Computed values

bare (010)-oriented β-Ga2O3 surface, surface O atom (bonded to H and 2 Ga; donating an H bond to Cl; 0.9 Å above the adsorbate-free surface's top heavy atom) beside reacted HCl (split into Cl (on Ga) and H (on O)), coverage = 0.73/nm2; r²SCAN on r²SCAN+rVV10 geometries (remark: the surface is metastable, as it has a lower form; other products may be lower); atoms-in-molecules (AIM) charge on O in the ground state -1.29 e; net Bader charge of the core-ionized oxygen atom, core-hole charge included -0.83 e
amorphous SiOCN with 11% H (modelled as Si40O40N18C10H14), reaction Si-C + CH3OH → Si-OCH3 + H-C of one molecule with one Si-C bond, at one 1.98 Å bond picked for a low transition state and for a low product, with the attacked Si bonded to 2 O, 1 N and 1 C, and the leaving C to 2 H and 2 Si at angles of 97°, 109° and 140° to the bond, in the product; r²SCAN+rVV10 (remark: the glass is a bond-switching model); q_Bader(attacked Si) 3.23 e; Bader effective charge of the departing C atom -0.80 e; AIM charge on the oxygen atom from the reactant molecule -1.40 e; AIM charge on the hydrogen atom being transferred 0.08 e
vacuum-separated Hf0.5Zr0.5O2 (101) slab containing 6 cation planes and constructed from the tetragonal structure (space group P42/nmc), indexed on a 3.6 × 3.6 × 5.2 Å cell, Hf and Zr in alternate planes, with 2 H2O taken up on each face, doped with 1 Sr for Hf and 1 O vacancy per 45 Å² cell, dopants in the outermost cation layer at the face with the higher vacuum level before doping; r²SCAN+rVV10 (remark: not checked against measurements; sensitive to the arrangement of H; the k-mesh can miss a band edge); E_vac − E_VBM at the face with the higher vacuum level before doping 5.52 eV; ionisation potential at the surface with the lower vacuum level before doping 6.90 eV; EA, face with the higher undoped vacuum level 0.87 eV; EA, face with the lower undoped vacuum level 2.25 eV; theoretical energy gap (counting any surface states) 4.65 eV
gaseous CF3CHFCF3, name: 1,1,1,2,3,3,3-heptafluoropropane; G0W0@ωB97X-D3(BJ)//ωB97X-D3(BJ) (remark: not checked against measurements); electron binding energy of occupied level 16, numbered downward from the highest with degenerate levels taken together 39.1 eV
amorphous InGaZnO_x (In/Ga/Zn molar ratio 3/1/1), Ga atom (bonded to 4 O; 2.57 Å from the defect) at interstitial H (charge +1; as a hydroxyl; nearest metals In at 2.5 Å, Ga at 2.6 Å, In at 2.7 Å, In at 2.7 Å and In at 2.7 Å); LAK on r²SCAN geometries (remark: such values missed their lab check; a learned potential made the glass); ⁷¹Ga NMR quadrupolar coupling parameter C_Q -10.4 MHz
amorphous Ga-Zn oxide (Ga:Zn = 2:1), Ga atom (bonded to 4 O; 3.09 Å from the defect) at an O vacancy (charge +2; the missing O was bonded to 2 Ga and 1 Zn; nearest metals Ga at 2.0 Å, Ga at 2.3 Å, Zn at 2.5 Å, Ga at 3.1 Å and Ga at 3.4 Å); r²SCAN (remark: not checked against measurements; a learned potential made the glass; includes a lasting rearrangement of the glass; without the cell's charged background, about 0.2 eV higher per unit of positive charge; with the core hole its sign may differ); initial-state Ga 1s core-level binding energy shift relative to the Ga average in the defect-free film 0.31 eV; initial-state gallium 1s core-electron binding energy minus that of the same atom without the defect -0.07 eV
amorphous Ru45Al30N25, melt-quenched; PBEsol (remark: its elements have begun to separate, so it may depend on the cell's size; not fully relaxed; a learned potential made the glass); total DOS per atom at the Fermi energy 0.56 states/(eV atom)
a-InGaZnO4 (cooling rate 3 K/ps), In atom (bonded to 6 O; 3.61 Å from the defect) at an O vacancy holding two H (charge 0; as two H on metals; the missing O was bonded to 2 In and 2 Zn; nearest metals In at 2.0 Å, Zn at 2.0 Å, Zn at 2.2 Å, In at 2.7 Å and Ga at 3.3 Å); LAK on r²SCAN geometries (remark: such values missed their lab check, which had only other elements; a learned potential made the glass); ¹¹⁵In C_Q -85 MHz